Computed values

* Cu2LaYS4 (space group I-4m2): HSE06 calculated direct gap E_g,dir 2.064 eV
* Mg5ZnSe3Te3 (space group P3m1), +1.5% biaxial strain in the (11-20) plane, other dimensions held: r2SCAN calculated direct gap E_g,dir 2.114 eV
* Ga8As7Sb (space group I-42m): M06 calculated direct gap E_g,dir 1.384 eV
* Ta2SnO6 (space group C2/c), -1% uniaxial strain along [010]: r2SCAN+D3(BJ)-ATM calculated direct gap E_g,dir 2.424 eV
* C10H6Cl2N2S2 (space group P-1): HSE06+D3 calculated direct gap E_g,dir 3.491 eV
* Mg2YSbO6 (space group R3): PBEsol calculated direct gap E_g,dir 3.602 eV
* H3GaNF3 (space group Aem2), +2.25% biaxial strain in the (010) plane: WC calculated direct gap E_g,dir 5.495 eV
* Cd3Sn3S4Se2 (space group C2/m): r2SCAN calculated direct gap E_g,dir 0.795 eV
* FrNa2LiCu2P2 (space group C2/m), at 2 GPa: MN15-L calculated direct gap E_g,dir 0.542 eV
* CsPdO6I (space group P312): r2SCAN calculated direct gap E_g,dir 1.967 eV
* SrB2S4 (space group I4/m): HSE06 calculated direct gap E_g,dir 3.869 eV, directionally averaged hole effective mass (harmonic mean) 0.941 m₀, energy per atom referenced to the R-3 structure 35.30 meV/atom
* CaNiO3 (space group P6_3mc): HLE17 calculated direct gap E_g,dir 1.744 eV
* Cs2PbZn2S4 (space group C2/m): B3LYP calculated direct gap E_g,dir 3.031 eV
* La2Te2HF (space group P-6m2): DD-r2SCANH calculated direct gap E_g,dir 2.716 eV
* KNaBeGeBr6 (space group R3): HSE06 calculated direct gap E_g,dir 4.686 eV, directionally averaged hole effective mass (harmonic mean) 3.513 m₀
* Zr2PtS2Se4 (space group P3m1): rVV10 (remark: doubtful: the gap is so narrow that the bands may be crossed or inverted) calculated direct gap E_g,dir 0.508 eV